Simulation summary

1. CaCd(SeO3)2 [P21/c]: DFT-r2SCAN formation energy per atom -1.52 eV atom⁻¹
2. Ta3Ti2N6 [C2/m]: DFT-r2SCAN atomic volume 10.7 Å³/atom
3. CuFeTeS [I212121]: DFT-r2SCAN formation energy per atom -0.28 eV atom⁻¹
4. SnIrHf [F-43m]: DFT-PBE atomic volume 21.6 Å³/atom
5. SnNiLu2 [Fm-3m]: DFT-r2SCAN atomic volume 21.4 Å³/atom
6. BaZnC2O6 [P21/m]: r²SCANh atomic volume 12.0 Å³/atom
7. Ni5Pb2O12 [P2/m]: DFT-HSE06 calculated minimum direct band gap 1.49 eV
8. Na4FeO5 [P-1]: r²SCAN+U mass per unit volume 3.29 g/cc, E_compound − E_competing phases 51 meV per atom
9. Fe2SiO4 [Pnma]: DFT-r2SCAN formation energy per atom -2.01 eV atom⁻¹; vs lab value: formation enthalpy -2.1904 eV/atom (298.15 K)
10. cesium lead tribromide [P63/mmc]: DFT-HSE06 calculated minimum direct band gap 3.77 eV
11. MnMgKSb2 [I-4m2]: DFT-r2SCAN max. atomic moment 4.22 μ_B, net magnetization 0.32 T, absolute spin polarisation at the Fermi level 100 %, ferromagnetic stabilization energy relative to the lowest competing magnetic order 57 meV per magnetic atom
12. beta-tin germanium [I41/amd]: DFT-PBE calculated energy band gap 0.00 eV